Calculated properties

compound  space group  case  theory  result
IrIn3  P42/mnm, #136  indium-site mercury (2-fold site), substitution level 1/24  DFT (r2SCAN)  lattice constant a 7.061 Å; lattice constant c 7.217 Å; mean distance from the doped site to its 2 nearest neighbours 2.725 Å; change in volume per atom 0.089 %
germanium dioxide (GeO2)  Ima2, #46  germanium-site tin, 12.5% Sn-doped  hybrid DFT (HSE06)  lattice constant a 10.94 Å; lattice constant b 8.609 Å; lattice constant c 5.226 Å; mean distance from the doped site to its 4 nearest neighbours 1.928 Å; change in volume per atom 3.721 %